Simulation summary

Ag3SO4F in P-43m; optPBE-vdW; formation energy per atom -1.0 eV/atom
rhombohedral Sc$_{2}$SiSe in R-3m; DFT-PBEsol; formation energy per atom -1.2 eV/atom
FeCo2Zn in Fm-3m; DFT-PBEsol; formation energy per atom 0.0 eV/atom
ZnTiF6 in Fm-3m; DFT-PBEsol; formation energy per atom -3.0 eV/atom
A15 V$_{3}$Pb in Pm-3n; hybrid DFT (HSE06); formation energy per atom 0.1 eV/atom
monoclinic BeMg$_{3}$Te$_{3}$S in Cm; DFT-PBEsol; formation energy per atom -0.8 eV/atom
trigonal ZrSn$_{2}$S$_{3}$Se$_{3}$ in P3m1; DFT (r2SCAN) (remark: doubtful: it includes the strain energy of another functional's geometry); formation energy per atom -0.9 eV/atom
triclinic CsZnSbBrCl$_{5}$ in P1; DFT (r2SCAN); formation energy per atom -1.4 eV/atom
rhombohedral GaAsTe$_{2}$ in R-3m; DFT-PBEsol; formation energy per atom -0.1 eV/atom
rhombohedral HfNbSiN in R3m; GAM (remark: doubtful: it relaxed to a cell whose proportions differ from the given one's by over 8%); formation energy per atom -0.5 eV/atom
monoclinic ordered Na$_{1.75}$Li$_{0.25}$S in Pm; DFT-PBEsol; formation energy per atom -1.1 eV/atom
cubic Mg$_{2}$AuRh in Fm-3m; DFT (r2SCAN); formation energy per atom -0.6 eV/atom
monoclinic CaLi$_{2}$SiSTe$_{3}$ in Cm; hybrid DFT (HSE06); formation energy per atom -1.0 eV/atom
hexagonal Ca$_{3}$Mg$_{3}$Ga$_{2}$ in P-62m; PBEsol+D3 (remark: doubtful: it includes the strain energy of another functional's geometry); formation energy per atom -0.2 eV/atom
monoclinic InGaBSb$_{3}$ in Cc; PET-MAD-S 1.6 (machine-learned potential); formation energy per atom 0.0 eV/atom
tetragonal Ti$_{2}$Mo$_{2}$N$_{3}$ in I4/mmm; OFR2; formation energy per atom -1.3 eV/atom
tetragonal ordered Hf$_{0.5}$Zr$_{0.5}$Au in P4mm; RPA@r2SCAN; formation energy per atom -0.5 eV/atom
orthorhombic Ba$_{2}$Au$_{3}$Ga in Pmm2; PET-MAD-S 1.6 (machine-learned potential); formation energy per atom -0.8 eV/atom
Al3B2P3N2 in R3m; DFT-PBEsol; formation energy per atom -0.2 eV/atom
cubic AuGaSn in F-43m; MS-B86bl; formation energy per atom -0.2 eV/atom
BaSrZnGe in R3m; DFT (r2SCAN); formation energy per atom -0.5 eV/atom
BaAsO3 in Fm-3m; MACE-MPA-0+D3(BJ) (machine-learned potential); formation energy per atom -2.1 eV/atom
monoclinic PdCoSi$_{2}$ in P2$_{1}$; optB88-vdW (remark: doubtful: it includes the strain energy of another functional's geometry); formation energy per atom -0.3 eV/atom
triclinic ZnIn$_{3}$PSe$_{4}$ in P1; BEEF-vdW; formation energy per atom -0.5 eV/atom